Calculated properties

1. Cu3MgRh2O6 (No. 12): r²SCAN bulk modulus 157 GPa
2. Ag2ScAlO4 (P2/m), (100) surface: r²SCAN surface energy 0.9 J/m2
3. Co4Pd6Pt4Be (I4/mmm), double counting: fixed, bands: r2scan, kelvin: 600: r²SCAN+DMFT at 600 K with a fixed double counting, paramagnetic paramagnet's gap by DMFT 0.0 eV, paramagnet's largest lasting local moment along one axis by DMFT 0.94 μB, largest instantaneous local moment along one axis by DMFT 1.69 μB
4. Ta2Mn3Cu (P63/mmc): r²SCAN net magnetic moment 0.0 μB/atom
5. MgCdSi (No. 6): r²SCAN formation energy 0.0 eV/atom
6. ZrNbO4 (C2/m): HSE formation energy -3.1 eV/atom
7. NiW2O7 (P-1): r²SCAN+U+rVV10 volume 11 Å³/atom
8. AgAl2O4 (Pnnm): r²SCAN volume 14 Å³/atom